DFT results

1. an O vacancy near the interface of amorphous HfO2 on amorphous InGaZn4O7, 0.6 Å into the amorphous InGaZn4O7 from interface 1, total charge 0, reaction: the O vacancy + H2 → 2 H on its cations: r2SCAN+rVV10 (remark: one path at one site in one model; the H2 is bound to the site; the reactants have a lower arrangement; the products have a lower arrangement; not checked against measurements) energy of the final state relative to the initial state -1.32 eV
2. amorphous SiO2 of low density, reaction Si-O + H2O → Si-OH + H-O of one molecule with one Si-O bond, at one 1.63 Å bond picked as typical, with the attacked Si bonded to 4 O, and the leaving O to 2 Si at an angle of 127° to the bond: PBE0-D3(BJ) on r2SCAN+rVV10 geometries (remark: the same calculation in r2SCAN+rVV10 missed its lab check on reaction energies; the glass is a bond-switching model; other bonds change too) energy of the product minus that of the free molecule plus the empty glass 0.38 eV
3. gaseous Al(NCO)2⁻, singlet, anion of: bis(isocyanato)aluminium: ωB97X-D3(BJ) zero-point vibrational energy 0.709 eV, lowest harmonic vibrational frequency 37 1/cm, highest harmonic frequency ω<sub>max</sub> 2327 1/cm
4. Pt(111) surface carrying 11.2 adsorbed oxygen atoms per nm², with no termination before adsorption, reaction O(g) → O(surface), 0.80 nm² supercell: r2SCAN+rVV10 (remark: this method missed its lab check; a rebuilt layer, which a real surface needn't reach; r2SCAN+rVV10's magnetism here may be an artefact) mean reaction energy between zero coverage and this coverage -3.83 eV
5. CHCHCCHCHC* → CHCCHCHC* + CH* on Co(0001): harmonic transition-state theory on rev-vdW-DF2 (remark: this method missed its lab check on barriers) base-10 logarithm of the forward reaction rate constant in s⁻¹ at 200 °C 3.9, base-10 logarithm of the forward reaction rate constant in s⁻¹ at 300 °C 5.5, base-10 logarithm of the forward reaction rate constant in s⁻¹ at 400 °C 6.7, log10 of the reverse rate coefficient in s⁻¹ per surface site at 300 °C, for unit coverages of the reacting species 3.2
6. hydroxylated α-Al2O3(0001), with 15.3 bridging OH per nm², reaction O-H* + SiPh(OMe)3 → O-SiPh(OMe)2* + MeOH (first ligand exchange), 1.37 nm² cell: transition-state theory on rev-vdW-DF2//r2SCAN+rVV10 (remark: r2SCAN+rVV10 missed its lab check on barriers; a higher saddle may lie on the way) log10 of the rate constant in s⁻¹ from the adsorbed state at 100 °C -3.0, log10 of the rate constant in s⁻¹ from the adsorbed state at 200 °C 0.2, log10 of the rate constant in s⁻¹ from the adsorbed state at 300 °C 2.3, log10 of the rate constant in s⁻¹ from the adsorbed state at 400 °C 3.8
7. zinc blende Ga0.75Sc0.25N with Lu on 2.08% of the cation sites, stress-free, one quasi-random Ga35Sc12LuN48 cell: GGA-PBEsol (remark: not checked against measurements) a-axis lattice constant 4.598 Å
8. gaseous InMe(NMe2)2⁺, doublet, cation of: bis(dimethylamido)(methyl)indium: ωB97X-D3(BJ) In–C distance (center to ligand) 2.093 Å, length of the shortest bond between central In and ligand N 1.958 Å, longest In(center)–N(ligand) distance 2.258 Å, smallest angle subtended at indium by its carbon and nitrogen neighbours 106 deg, θ<sub>max</sub>(C–In–N) 152 deg, N–In–N valence angle 101 deg
9. fluorine at the coincidence-lattice interface of molybdenum (110) with the nitrogen-terminated (0001) face of WC-type TaN, interfacial solute density of one atom per 1.05 nm², 15:14 surface cells in coincidence at 0.4°, TaN side strained by 1.4% and -0.7%: GGA-PBEsol (remark: not checked against measurements; an idealized interface, with no sites tried inside the TaN) energy change on moving the solute from a substitutional site in bulk Mo to the most stable segregation site -1.80 eV
10. hydrogen-terminated Si(001)-2×1 surface with one tin atom just beneath the reaction site, reaction H* + H* → H2(g) (recombinative desorption) at the two atoms of one dimer (Si-H and Si-H), 2.36 nm² supercell: HSE06-D3(BJ)//r2SCAN+rVV10 (remark: r2SCAN+rVV10 missed its lab check on barriers) activation energy barrier (E<sub>a</sub>) 2.57 eV, reverse reaction barrier relative to the adsorbed product state 0.53 eV
11. 4H-polytype SiC, (0001) surface with bilayer steps, remaining dangling bonds terminated by H, reaction SiH2(g) → SiH2* (addition to dangling bonds; the Si atom bridges the two sites) at an atom of a step's edge and the lower terrace's nearest (bare C and bare Si), 2.62 nm² supercell: r2SCAN+rVV10 Si-C bond length of the newly formed bond in the product 1.94 Å, r(Si-Si), bond formed, in the product geometry 2.50 Å
12. the gas-phase oxidative addition RhCl(CO) + Si2H6 → Rh(SiH3)2Cl(CO): ωB97M-V//ωB97X-D3(BJ) (remark: this method missed its lab check on transition metals' reaction enthalpies) reaction enthalpy ΔH<sub>r</sub> (298 K) -224.5 kJ mol⁻¹, molar Gibbs energy change on reaction at 100 °C and a pressure of 1 bar -167.0 kJ mol⁻¹, molar Gibbs energy change on reaction at 200 °C and a pressure of 1 bar -151.3 kJ mol⁻¹, molar Gibbs energy change on reaction at 300 °C and a pressure of 1 bar -135.8 kJ mol⁻¹, molar Gibbs energy change on reaction at 400 °C and a pressure of 1 bar -120.3 kJ mol⁻¹
13. fcc Cu/fcc Rh (111) interface, mean of 3 small samples, listed from the bottom up, matched at 13:12 surface cells, strained by up to 1.1%, each crystal's close-packed rows turned from the last one's by 16°, with about 50% of the atoms exchanged at random between the two interfacial planes: r2SCAN + Landauer transport (remark: this method missed its lab check on sharp joins of pure metals; the mixing is imposed, and needn't be stable; it has moments that may be an artifact) specific resistance 0.763 fΩ m²
14. gas-phase reaction ZnCl(NEt2) → Zn(NEt2) + Cl: ωB97M(2)//PBE0-D3(BJ) bond strength as the dissociation enthalpy at T = 298 K 453.6 kJ mol⁻¹
15. bare germanium (001) wafer surface, 2×1 reconstructed, reaction SiHCl3(g) → SiHCl2* + Cl* (dissociative adsorption; the two halves go to the two atoms of one dimer) at whichever two nearby dimer atoms give the lowest path (bare Ge and bare Ge), 2.56 nm² supercell: transition-state theory on RPBE//r2SCAN+rVV10 (remark: r2SCAN+rVV10 missed its lab check on barriers) base-10 logarithm of the per-site rate (s⁻¹, per free site) of barrier crossing from the gas at 1 Torr and 300 °C -5.6, base-10 logarithm of the per-site rate (s⁻¹, per free site) of barrier crossing from the gas at 1 Torr and 400 °C -4.6, base-10 logarithm of the per-site rate (s⁻¹, per free site) of barrier crossing from the gas at 1 Torr and 500 °C -3.9
16. transition state for HfCl<sub>4</sub> + SiH<sub>3</sub>OH → Hf(OSiH<sub>3</sub>)Cl<sub>3</sub> + HCl in the gas phase, singlet path; second reactant: a molecular model of a lone silanol, in its smallest model; surface modeled: silica: ωB97X-D3(BJ) breaking Hf–Cl bond length 2.71 Å, Mayer bond order of the scissile hafnium–chlorine bond 0.45, breaking H–O bond length 1.37 Å, Mayer bond order of the scissile hydrogen–oxygen bond 0.23, incipient Hf–O bond distance 2.03 Å, Mayer bond index for the forming Hf-O bond 0.77
17. pristine anatase TiO<sub>2</sub>(101), etch step *TiF2 + HF(g) → *TiF2-F + H (on 1 O) (HF splitting its H-F bond; once the site has reacted with 2 HF), 1.16 nm² supercell: r2SCAN+rVV10 change in zero-point energy from the adsorbed state to the transition state -0.03 eV, ZPVE correction to the saddle-point energy relative to isolated reactants 0.04 eV, ΔZPE of adsorption before reaction 0.08 eV, zero-point energy correction to the reaction energy, from separated reactants to product 0.07 eV
18. cyclo[CCCHCHCH](ads) → CCHCHCHC(ads) on the Al-terminated (110) surface of Al<sub>3</sub>Ta: harmonic transition-state theory on optB88-vdW//rev-vdW-DF2 (remark: the same calculation in rev-vdW-DF2 missed its lab check on barriers) base-10 logarithm of the forward reaction rate constant in s⁻¹ at 200 °C 5.6, base-10 logarithm of the forward reaction rate constant in s⁻¹ at 300 °C 6.9, base-10 logarithm of the forward reaction rate constant in s⁻¹ at 400 °C 7.8, log10 k<sub>b</sub>(300 °C) in s⁻¹, backward reaction 8.5
19. the gas-phase dissociative electron attachment e⁻ + AlCl2(OiPr) → AlCl(OiPr) + Cl⁻: r2SCAN-D4//ωB97X-D3(BJ) (remark: not checked against measurements) thermochemical threshold E<sub>th</sub>(0 K) 1.38 eV
20. aqueous Si-O scission with NH<sub>2</sub>O⁻ as the etching species (Si(OSiH<sub>3</sub>)<sub>3</sub>-OH cluster for SiO<sub>2</sub>), microsolvated by 3 extra waters, 1 mol/L etchant, associative route: ωB97M-V/C-PCM//B3LYP-D4 (remark: this method missed its lab check) Gibbs energy change ΔG for forming the prereaction complex from the separated reactants at 25 °C -29.0 kJ mol⁻¹, Gibbs energy of activation Δ‡G for TS1 measured from the isolated reactants (formation of the Si-O bond, 25 °C) 19.8 kJ mol⁻¹, free energy of intermediate 1 (adduct) at 25 °C with respect to the separated reactants -16.9 kJ mol⁻¹, relative free energy of TS2 at 25 °C (Si-O bond formation, separated reactants taken as zero) 41.1 kJ mol⁻¹, G<sub>rel</sub> of intermediate 2 (adduct, 25 °C, reference: reactants at infinite separation) 15.5 kJ mol⁻¹, Gibbs free energy change from the isolated reactants to the third transition state (coupled Si-O cleavage and H transfer) at 25 °C 27.5 kJ mol⁻¹
21. the reaction SiHN(CH3)2* → N(CH3)2* + SiH* on Si-terminated MnP-type RhSi(011) (axes b < a < c): rev-vdW-DF2 (remark: not checked against measurements) surface reaction energy ΔE, each adsorbate in its own cell 0.56 eV
22. baddeleyite-type HfO<sub>2</sub>, C<sub>O</sub> center, charge +1, spin 1/2, on the O site with 3 Hf at a mean 2.08 Å, about C1 symmetry, nucleus: Hf with 7 O at 2.04 to 2.24 Å, 3.14 Å from the atom with the most spin: DD-PBE0 on HSE06 geometries (remark: the isotropic part lacks core polarization) ¹⁷⁷Hf isotropic hyperfine parameter a<sub>iso</sub> 26.2 MHz, dipolar ¹⁷⁷Hf hyperfine coupling constant T (A∥ = a<sub>iso</sub> + 2T) 1.76 MHz
23. bare Rh(111) surface, Si atom (in ClSi; bonded to Cl, and to 3 Rh of the surface) of reacted SiCl2 (split into ClSi (on Rh) and Cl (on Rh)), surface coverage 1.01 nm⁻²: r2SCAN ΔSCF on r2SCAN+rVV10 geometries (remark: its lab check passed, but had no case like this; other products may be lower) Si 2p3/2 binding energy (referenced to the Fermi level, calibrated to one measured line) 99.59 eV
24. C vacancy near the interface of SiO2 on 4H-SiC(11-20), in 4H-SiC, 2.2 Å from interface 2, site coordinated by 4 Si: HSE06 (remark: one site in one model; one charge is only metastable; the defect moves or rebonds away from this site; a charge may be bound only by the small cell; this method missed its lab check) vertical -1-to-0 level measured from the valence band maximum of 4H-SiC 3.33 eV, Franck-Condon relaxation energy in charge state 0 after the vertical transition from -1 0.12 eV, total mass-weighted displacement, 0/-1 0.6 amu^½ Å